crystal  case  method  remark  result
silanol-terminated SiO₂ (α-cristobalite, (101) face) with 4.9 single ≡Si–OH sites per nm²  C atom (in C4H12NSi; bonded to 3 H and C; one of 2 alike) of the adsorbed product of the step O-H* + SiH2(NEt2)2 → O-SiH2(NEt2)* + HNEt2, adsorbate coverage of 0.61 per nm²  HSE06 ΔSCF on r²SCAN+rVV10 geometries  not checked against measurements; the product may have lower forms  core-level C 1s binding-energy shift (relative to C bonded to 3 H and C in gaseous SiH2(NEt2)2) 0.18 eV
(0001) face of ruthenium with 25% of its hcp hollows filled by oxygen in a 2×2 superstructure  C atom (bonded to H and 2 C, and to O of the surface) of intact adsorbed benzaldehyde, adsorbate coverage of 0.99 per nm²  r²SCAN ΔSCF on r²SCAN+rVV10 geometries  not checked against measurements; a bond of the surface opens  core-level C 1s binding-energy shift (relative to C bonded to H and 2 C in gaseous benzaldehyde, 1.39 and 1.39 Å from its heavy neighbours, after adding the adsorbate-free surface's work function) 0.24 eV; initial-state part of the C 1s shift (relative to C bonded to H and 2 C in gaseous benzaldehyde, 1.39 and 1.39 Å from its heavy neighbours, after adding the adsorbate-free surface's work function) 2.31 eV; final-state (screening) part of the C 1s shift (relative to C bonded to H and 2 C in gaseous benzaldehyde, 1.39 and 1.39 Å from its heavy neighbours, after adding the adsorbate-free surface's work function) -2.07 eV
amorphous Al₂O₃ with 7.2 OH groups/nm²  C atom (in C2H2; bonded to H and C, and to Al of the surface) of reacted C2H2 (turned into C2H3O (with OH from the slab, on Al)), adsorbate coverage of 0.90 per nm²  PBEsol ΔSCF on r²SCAN+rVV10 geometries  not checked against measurements; one small patch, and a learned potential made the glass; the surface is metastable, as it has a lower form; other products may be lower  BE(C 1s) − BE(C 1s of C bonded to H and C in gaseous C₂H₂) -3.27 eV
(1̄11)-oriented monoclinic HfO₂ after surface hydroxylation (2.3 × 10¹⁴ terminal and 2.3 × 10¹⁴ bridging OH groups/cm²)  C atom (bonded to 3 F and C; one of 2 alike) of intact adsorbed hexafluoroacetylacetone (enol), adsorbate coverage of 0.76 per nm²  PBEsol ΔSCF on r²SCAN+rVV10 geometries  not checked against measurements; at best metastable, as a reacted form is lower; a bond of the surface opens  shift in C 1s binding energy from that of C bonded to 3 F and C in hexafluoroacetylacetone vapor (1.34, 1.34, 1.34 and 1.52 Å from its non-hydrogen neighbors) -1.60 eV